DFT (r2SCAN) predicts that Pb in place of Ge or Si at the interface of Si0.5Ge0.5 on Si(001) (0.84×10¹⁴ per cm²) (remark: the alloy is an ordered stand-in) has a segregation energy (from the interior of Si) of -0.05 eV, a segregation energy (from the interior of Si0.5Ge0.5) of -0.02 eV and a shift of the band offsets (Si0.5Ge0.5 less Si) of 0.00 eV.
hybrid DFT (HSE06) predicts that Se substituting for Ge at the NiGe(010)/Ge(001) interface (1.55×10¹⁴ per cm²) (remark: the reference site may not be converged; an idealized interface; the same calculation in r2SCAN failed its lab check) has a segregation energy (from the interior of Ge) of -1.61 eV, a segregation energy (from the interior of NiGe) of -0.74 eV and a partition energy (inside NiGe less inside Ge) of -0.88 eV.
DFT (r2SCAN) predicts that substitutional Sb on the Ge/Si site at the C49-TiSi2(010)/Si0.5Ge0.5(001) interface (0.81×10¹⁴ per cm²) (remark: the reference site may not be converged; an idealized interface; this method failed its lab check) has a segregation energy (from the interior of Si0.5Ge0.5) of -1.09 eV and a segregation energy (from the interior of C49-TiSi2) of -1.82 eV.
DFT (r2SCAN) gives Na_i at the Ge/Si(001) heterointerface (0.84×10¹⁴ per cm²) a segregation energy (from the interior of Si) of -0.32 eV and a segregation energy (from the interior of Ge) of -0.07 eV.